First-principles data

Compound & System & Method & Remark & Lower end of the Co–Co bond-length range [angstrom] & max. Co-Co bond distance [angstrom] & Co–Mo bond length to the adsorbate [angstrom] \\
\hline
adsorbate-free Co(0001) & surface Co atom (bonded to 9 Co, and to Mo of the adsorbate; level with the adsorbate-free surface's top heavy atom) beside reacted Mo(CO)6 (split into C5MoO5 (on Co) and CO (on Co)), θ = 1.19 nm⁻² & r²SCAN+rVV10 & other products may be lower & 2.37 & 2.61 & 2.57 \\